Computed values

Calculations on the (100) face of K2HOBr in P2_1/m (film 19.0 angstroms in thickness) with DFT (PBEsol) yield an E_vac − E_CBM of 1.08 eV.
Calculations on beryllium substituting for copper in chalcopyrite copper indium disulfide in I-42d (1 out of 8) with hybrid DFT (HSE06) yield an energy of substitution of 0.46 eV.